Crystal; Space group; Theory; Computed band gap [eV]
MnTa2Te6; C2/m; HSE06 hybrid DFT; 0.00